Simulation summary

Q: What does RPBE on rescaled r2SCAN geometries give for the substitutional-interstitial Rh-H pair (Rh on the Cu site) in Cu (Fm-3m) (supercell of 108 sites, pair distance 1.67 Å, 3 shared host neighbours, H with 3 neighbouring Cu) (remark: not checked against measurements)?
A: The binding energy Eb (positive values indicate an attractive interaction) is 0.077 eV.

Q: What does HSE06 give for oxygen vacancy (V_O) in the vicinity of the Si4O5N2/Si(001) interface (in the amorphous Si4O5N2, 4.7 Å away from interface 1) (remark: one site in one model; shallow levels aren't counted; the defect moves or rebonds away from this site; its rebonding leaves an atom further out short of a bond)?
A: The equilibrium charge state at EF = E_VBM of Si is 1 e and the stable defect charge at the n-type limit of the Si gap (EF = E_CBM) is 0.00 e.